Computed values

## wurtzite CdSe in P63mc
HSE06+D3(BJ) results
computed energy band gap: 1.64 eV
experimental value: band gap 1.8 eV (295 K)

## B3 ZnO
PBE0 results
computed energy band gap: 3.07 eV
experimental value: band gap 3.27 eV (zinc blende)

## tetragonal Pb4C3Ge in P-4m2, P = 4 GPa
rSCAN results
computed energy band gap: 0.00 eV

## tetragonal Co9PtNi2 in P4/mmm, +3% isotropic strain within the (001) plane
LDA results
computed energy band gap: 0.00 eV

## tetragonal HfGeO4 in I41/a, +0.75% uniaxial deformation along [110]
GGA-PBE results
computed energy band gap: 4.03 eV

## orthorhombic Pd3Nb2Se8 in Pbam
HSE06@PBE results
computed energy band gap: 0.95 eV

## rhombohedral CuBiO3 in R-3c
GGA-PBE results
computed energy band gap: 0.00 eV

## 2H-GeC
GFN1-xTB (tight binding) results
computed energy band gap: 2.98 eV

## rhombohedral SrLa2FeO6 in R-3
rSCAN results
computed energy band gap: 0.00 eV

## trigonal WSiC2 in P3m1, +1.2% isotropic strain within the (10-10) plane
GGA-PBEsol results
computed energy band gap: 0.00 eV

## trigonal RbAu3Se2 in P-3m1, +1.5% uniaxial deformation along [0001]
HSE06@PBE results
computed energy band gap: 2.27 eV

## tetragonal LiBPbO4 in I-4, lattice parameters set to LiBGeO4 values
HSEsol results
computed energy band gap: 3.24 eV

## ZrSnS4, ultrathin sheet
HSE06@PBE results
computed energy band gap: 1.12 eV

## monoclinic ZrV3Si8 in Cm
GGA-PBE results
computed energy band gap: 0.00 eV

## orthorhombic SnGeSi2O8 in Immm, +2% uniaxial deformation along [100]
PBE0@PBE results
computed energy band gap: 5.10 eV

## tetragonal ThAs2 in P4/nmm
LDA results
computed energy band gap: 0.00 eV